Calculated properties

[PET-OMat-S (machine-learned potential)] BaPd2Al9 (P6/mmm), Ni substituting for Pd, 1 in 4: substitutional energy = 0.06 eV
[PBEsol+DMFT] Y3MnAl3Ge2 (P-62m, No. 189) (remark: not the ground state): largest persistent d-electron local moment in the paramagnet = 2.329 μ_B, largest instantaneous d-electron local moment = 2.813 μ_B
[hybrid DFT (HSE06)] Ba3Fe3Si2TaO14 (P321), neutral Ta-on-Si antisite, 46-atom cell, from the pure elements (remark: not the ground state; doubtful: it includes the strain energy of another functional's geometry): E_f = 1.27 eV
[DFT (r2SCAN)] Rb2SnAs2 (Ibam), Ga substituting for Sn, 10% Ga: total spin moment ms of the cell = 0.953 μ_B, largest local magnetic moment (spin contribution) = 0.101 μ_B
[DFT (PBEsol)] FePt4PdP (P4/mmm, No. 123), neutral platinum on the palladium site, 28-atom simulation cell (remark: not the ground state): density of states N(E) averaged over approximately EF ± 0.4 eV = 0.622 states/eV per atom, near-EF spin polarization = -51.62 %, total spin moment ms of the cell = 17.93 μ_B, largest local magnetic moment (spin contribution) = 3.375 μ_B
[DFT (r2SCAN)] HfCoGe (001) (Pnma, No. 62), t_film = 14.2 Å: surface energy σ = 2.64 J/m²
[MACE-MPA-0 (machine-learned potential)] K3MgZn2As3O12 (C2): Voigt–Reuss–Hill shear modulus = 16.59 GPa, modulus of elasticity (Hill average) = 44.46 GPa, maximum zone-centre phonon frequency ω_max of the modelled cell = 866.5 1/cm, ΔE_mix vs. I-4 KMgAsO4 and I-4 KZnAsO4 = 0.337 meV atom⁻¹, Poisson's ratio from the Hill-averaged bulk and shear moduli = 0.340, polycrystalline P-wave velocity = 4.771 km/s
[DFT (r2SCAN)] SrMo3W3S8 (P1, No. 1) (remark: doubtful: the cells may differ in a second way, such as a distortion that only some of them made, so their differences needn't come from the stated change): mean nearest-neighbor separation = 2.448 Å, unit-cell edge length a = 6.576 Å, b = 6.622 Å, c lattice constant = 6.685 Å, average nearest-neighbor distance around Mo (CN = 9) = 2.583 Å, average nearest-neighbor distance around W (CN = 9) = 2.568 Å
[DFT-LDA] Zr3Co2PdAl3 (P31m, No. 157), neutral aluminum on the cobalt site, 27-atom supercell, referenced to the pure elements (remark: doubtful: it includes the strain energy of another functional's geometry): E_f = 0.11 eV
[DFT (r2SCAN)] ZrTi2Sn2S10, sheet: electron affinity = 5.84 eV
[DFT-LDA] W2GeSi3 (010) (Immm, No. 71), t_film = 7.9 Å: density of states N(E) averaged over approximately EF ± 0.2 eV = 0.555 states/eV per atom
[DFT (PBEsol)] IrPdNi4Ge4Si2 (I4mm, No. 107): average volume per atom = 13.6 Å³/atom